Simulation summary

Q: What does r2SCAN meta-GGA give for Al7As3Sb4 [R3m]?
A: The lattice parameter a is 4.219 Å and the c lattice constant is 72.40 Å.

Task: estimate the LDA (VWN) result for the titanium tin sulfide Ti2SnS6 [No. 162] (remark: doubtful: it includes the strain energy of another functional's geometry).
Answer: formation energy referenced to the P-3m1 phases of SnS2 and TiS2 85.53 meV/atom

Task: estimate the r2SCAN meta-GGA result for a neutral vacant Mn site in yttrium manganese carbide YMnC2 [No. 194] (32-atom cell).
Answer: mean radial displacement of the defect's first coordination shell (positive outward) 0.055 Å and max. displacement of host atoms 0.076 Å

Task: estimate the r2SCAN+SOC result for a neutral Y vacancy (site 2 of 2) in Y8InSn5 [I-4] (28-atom cell).
Answer: electronic density of states near the Fermi level (within about 0.4 eV) 0.581 states/eV per atom

Task: estimate the PBEsol+DMFT result for the hafnium vanadium germanide HfVGe [No. 129].
Answer: theoretical energy band gap 0.00 eV

Task: estimate the HSE06 hybrid DFT result for Mg3YCu3 intermetallic [No. 176].
Answer: theoretical energy band gap 0.00 eV

Q: What does rev-vdW-DF2 give for Ge at the Si position in magnesium ruthenium rhodium silicide MgRuRhSi [No. 216] (1 in 8) (remark: doubtful: it includes the strain energy of another functional's geometry)?
A: The substitutional energy is 0.80 eV.

Q: What does r2SCAN+D3(BJ) give for Sn substituting for Se (site 1 of 4) in 4Hc-TaSe2 [P63mc] (1 in 24)?
A: The electronic density of states near the Fermi level (within about 0.4 eV) is 0.568 states/eV per atom.

Task: estimate the v2-sregTM result for AcCuTeO6 [No. 149].
Answer: largest atomic spin magnetic moment 0.957 μB

Q: What does WC give for a neutral Au-on-La antisite in La2Au3Zn6 [P31m] (33-atom cell)?
A: The electronic density of states near the Fermi level (within about 0.4 eV) is 0.512 states/eV per atom.

Task: estimate the LAK result for NbVMoSi2 [Cmmm] (remark: doubtful: it includes the strain energy of another functional's geometry).
Answer: E_form -0.47 eV/atom

Task: estimate the HSE06 hybrid DFT result for a neutral F vacancy (site 2 of 5) in Ag3PtF7 [Cm] (33-atom cell) (remark: doubtful).
Answer: theoretical largest gap near EF 1.435 eV

Task: estimate the r2SCAN meta-GGA result for Sc4PdCu2Ga intermetallic [No. 166].
Answer: electronic density of states near the Fermi level (within about 0.2 eV) 0.684 states/eV per atom

Task: estimate the HSE06 hybrid DFT result for the (010) surface of ZnSnPSb [Cc] (12.7 Å film).
Answer: theoretical energy band gap 0.89 eV

Q: What does DFT-LDA give for neutral O in an interstitial position in barium platinum tin germanide BaPtSnGe2 [No. 107] (25-atom cell, from the pure elements) (remark: doubtful: it includes the strain energy of another functional's geometry)?
A: The formation energy E_f is -2.88 eV.

Q: What does SOGGA give for the (001) surface plane of B1 cadmium monoxide (11.8 Å film)?
A: The electronic density of states near the Fermi level (within about 0.2 eV) is 0.184 states/eV per atom.

Q: What does HISS give for LaPbSbO6 [P312]?
A: The theoretical energy band gap is 4.65 eV.

Task: estimate the DFT-LDA result for the gold zinc germanide AuZnGe [No. 216] (remark: doubtful: it includes the strain energy of another functional's geometry).
Answer: E_form -0.09 eV/atom

Task: estimate the mBEEF result for Ti2SbTe2 [No. 166] (remark: doubtful: it includes the strain energy of another functional's geometry).
Answer: E_form -0.60 eV/atom

Q: What does optB88-vdW give for NbPt2 [Immm]?
A: The electronic density of states near the Fermi level (within about 0.4 eV) is 0.564 states/eV per atom.

Q: What does DFT (PBEsol) give for a (100) thin film of calcium cobalt phosphide CaCo2P2 (about 8 Å thick (on the ordered crystal's own axes), with Mg for the outermost Ca)?
A: The electronic density of states near the Fermi level (within about 0.2 eV) is 0.765 states/eV per atom.

Task: estimate the HSE06 hybrid DFT result for the lead cadmium telluride Pb3CdTe4 [No. 166].
Answer: theoretical smallest valence-to-conduction band gap at the same k-point 1.195 eV

Q: What does PBEsol+DMFT give for V3B4 [C2/m]?
A: The largest paramagnetic-state d-shell local moment at long times is 0.107 μB, the maximum short-time (τ = 0) d-shell moment is 1.763 μB and the quasiparticle mass enhancement is 1.179.

Task: estimate the MS-B86bl result for Zr at the Ru position in rutile-type ruthenia (12.5% Zr).
Answer: electronic density of states near the Fermi level (within about 0.4 eV) 0.572 states/eV per atom